DFT results

[r2SCAN ΔSCF on r2SCAN+rVV10 geometries] SiO₂(101) (α-cristobalite, single SiOH: 4.9 nm⁻²), O atom (in C4H12NO3Si; bonded to O and C) of the adsorbed product of the step O-SiMe2(NMe2)* + O3 → O-SiMe(NMe2)(OOOMe)* (earlier: SiMe2(NMe2)2 binds at O-H and loses NMe2 as HNMe2), surface coverage 0.61 nm⁻² (remark: its lab check passed, but had no case like this; the product may have lower forms; less sure, as electrons probably drifted into a level that the hole pulls down): BE(O 1s) relative to E_vac of the surface prior to adsorption (single-line experimental calibration) = 539.44 eV, O 1s chemical shift referenced to the substrate's own O 1s line = 1.47 eV, core-hole screening contribution to the O 1s BE shift relative to the substrate signal = -0.23 eV
[PBEsol ΔSCF on r2SCAN+rVV10 geometries] surface-hydroxylated m-HfO₂(1̄11) (2.3 OH_t and 2.3 OH_br per nm²), surface O atom (bonded to H and Hf, and to In of the adsorbate; 0.1 Å above the adsorbate-free surface's top heavy atom) beside the adsorbed product of the step O-H* + InMe3 → O-InMe2* + CH4, surface coverage 0.76 nm⁻² (remark: its lab check passed, but had no case like this; the product may have lower forms): BE(O 1s) relative to E_vac of the surface prior to adsorption (single-line experimental calibration) = 536.58 eV, O 1s chemical shift referenced to the substrate's own O 1s line = 1.24 eV
[r2SCAN ΔSCF on r2SCAN+rVV10 geometries] hydroxylated monoclinic ZrO2(-111), with 4.5 bridging OH per nm², surface O atom (bonded to 2 Zr, and to Zr of the adsorbate; 0.3 Å below the adsorbate-free surface's top heavy atom) beside the adsorbed product of the step O-H* + O-Zr(C5H5)(NMe2)2* → (O)2Zr(C5H5)(NMe2)* + HNMe2 (earlier: ZrCp(NMe2)3 binds at O-H and loses NMe2 as HNMe2), coverage 0.75 per nm² (remark: its lab check passed, but had no case like this; the product may have lower forms): BE(O 1s) relative to E_vac of the surface prior to adsorption (single-line experimental calibration) = 534.51 eV, O 1s chemical shift referenced to the substrate's own O 1s line = -0.15 eV, ΔBE_initial(O 1s) vs. substrate peak = -0.13 eV, core-hole screening contribution to the O 1s BE shift relative to the substrate signal = -0.02 eV
[r2SCAN ΔSCF on r2SCAN+rVV10 geometries] hydroxyl-terminated wurtzite ZnO(0001) with bridging OH at a surface density of 5.6 nm⁻², O atom (bonded to C; 3.7 Å above the adsorbate-free surface's top heavy atom; one of 3 alike) of intact adsorbed Mo(CO)6, surface coverage 0.92 nm⁻² (remark: its lab check passed, but had no case like this; the slab has an unscreened polarization field; the slab's own field lowers the top's lines by roughly 0.2 eV against the substrate's; a bond of the surface opens): BE(O 1s) relative to E_vac of the surface prior to adsorption (single-line experimental calibration) = 536.29 eV, O 1s chemical shift referenced to the substrate's own O 1s line = 3.01 eV, ΔBE_initial(O 1s) vs. substrate peak = 2.29 eV
[PBEsol ΔSCF on r2SCAN+rVV10 geometries] hydroxylated α-Al₂O₃ (0001) facet with bridge-bonded OH at a surface concentration of 15.3/nm², O atom (bonded to C and Ti; accepting an H bond from O; one of 4 alike) of intact adsorbed Ti(OEt)4, surface coverage 0.73 nm⁻² (remark: its lab check passed, but had no case like this): BE(O 1s) relative to E_vac of the surface prior to adsorption (single-line experimental calibration) = 535.99 eV, O 1s chemical shift referenced to the substrate's own O 1s line = 1.65 eV